{"formula": "Sr3Ca3Zn2", "sg": "Pmma", "xc": "DFT-r2SCAN", "density of electronic states g(E) within roughly 0.4 eV on either side of the Fermi level [states/eV per atom]": 0.937}